N at the coincidence boundary between Cu (001) and TiN (001), one solute atom per 0.83 nm², matched at 13:9 surface cells, rotated by 33.7°, TiN strained by 1.5% and 1.5% by RPBE (remark: not checked against measurements; an idealized interface, with no sites tried inside the TiN) => lowest segregation energy, referenced to an interstitial site in bulk Cu (negative values favour segregation) -1.55 eV